[r²SCAN] SiC (space group P-6m2): bulk elastic modulus = 221 GPa [experiment: SiC (phase not stated): bulk modulus = 224 GPa]
[r²SCAN] Ni4RuBe4Te (space group P4/nmm) (remark: the magnetic order is undecided): magnetization M = 0.0 μB per atom